PBEsol run on CaAg6Si2 (P4/mmm) finished: density of states within about 0.2 eV of the Fermi level = 0.283 states/eV per atom, elastic constant C11 = 146.5 GPa, elastic constant C13 = 91.87 GPa, elastic constant C44 = 53.05 GPa
GLLB-SC run on Ga₇AlTe₂Se₆ (P3m1, No. 156) finished: hole mass (harmonic mean over directions) = 0.365 m_e
SevenNet-l3i5 (machine-learned potential) run on CdAu₂Ga (P6₃/mmc, No. 194) (remark: without LO-TO splitting) finished: highest zone-center phonon frequency = 134 cm⁻¹
AM05 run on Cs₂SrSnGeSe₄ (Cm, No. 8) (remark: doubtful) finished: hole mass (harmonic mean over directions) = 0.542 m_e
HSE06 run on chalcopyrite AgGaSe₂ (I4̄2d, No. 122) finished: lattice constant a = 6.023 Å, lattice constant c = 11.06 Å, density = 5.555 g/cm³, mean distance to the nearest neighbour = 2.484 Å, shortest distance from Ag to its first shell of neighbours = 2.664 Å, longest distance from Ag to its first shell of neighbours = 2.664 Å [expt.: a = 5.991, c = 10.885 Å (chalcopyrite, 301 K, X-ray powder diffraction), density = 5.7 g/cm³ (chalcopyrite, 298 K)]
BEEF-vdW run on CaMg₅ZnCu (C2/c, No. 15) (remark: doubtful: it includes the strain energy of another functional's geometry) finished: energy relative to the Imm2 order = 1.666 meV/atom
PBEsol run on AlBiSe (Pnma, No. 62) finished: hole mass (harmonic mean over directions) = 0.258 m_e, median energy of the optical transitions = 3.117 eV
r²SCAN+D3(BJ) run on CTe₂ (P4₂/mnm, No. 136) (remark: without LO-TO splitting) finished: highest zone-center phonon frequency = 1123 cm⁻¹